{"compound": "Al₂CoPt₆", "space_group": "Fmmm, #69", "method": "DFT (r2SCAN)", "density [g/cm³]": 16.44, "mean distance to the nearest neighbour [Å]": 2.591, "lattice constant a [Å]": 3.936, "lattice constant b [Å]": 11.15, "lattice constant c [Å]": 11.82, "mean distance from Pt to its 12 nearest neighbours [Å]": 2.768}